According to HSE06, the V(As) defect in Ag1 Al3 As2 Te2 (P-4m2) (remark: further charges may be stable) has a (1+/1-) charge transition level above the VBM of 0.39 eV and a (1+/1-) charge transition level below the CBM of 1.14 eV.

At the r2SCAN+rVV10 with HSE06 band edges level, Mg on Pr's site in PrOBr (P4/nmm) (remark: 4f levels left out) shows a (0/1-) charge transition level above the VBM of 0.71 eV and a (0/1-) charge transition level below the CBM of 4.81 eV.